Br-Si(100)(2×1) with one Si-Br bond on each dimer atom, one impact of a neutral 25 eV Ar atom, incident along the normal, on a line that passes 0.93 Å from Br 2.1 Å above the top and 0.70 Å from Si at the top, slab at 0 K, depths below the host's highest atom, negative above it | r²SCAN molecular dynamics (remark: one trajectory, not a mean) | gain in potential energy (at 201.9 fs): 14.42 eV | gain in potential energy (at 495.9 fs): 11.14 eV